First-principles data

formula; space group; theory; result
orthorhombic SbAsOS₂; Cmc2₁; HSE06+D3(BJ); formation energy from the elements -0.48 eV atom⁻¹
Ga3AlBAs5; R3m; HSE06; calculated Eg 0.78 eV
tetragonal ZrHfN₂O; I4mm; MACE-MPA-0 (machine-learned potential); "G_VRH 30.47 GPa; E_Hill 84.69 GPa; C11 147.7 GPa; C12 125.5 GPa; C13 101.2 GPa; C33 202.5 GPa"
trigonal Al₂ScSi₂; P3̄m1; r2SCAN; electrical resistivity at 300 K 15.5 μΩ·cm